an O vacancy with added N near the interface of orthorhombic Hf0.5Zr0.5O2(100) on amorphous SiO2, 0.3 Å into the orthorhombic Hf0.5Zr0.5O2 from interface 1 by HISS (remark: one site in one model; a metastable level in HSE06; the same calculation in HSE06 missed its lab check) -> (0/-1) charge transition level above the VBM of orthorhombic Hf0.5Zr0.5O2 2.84 eV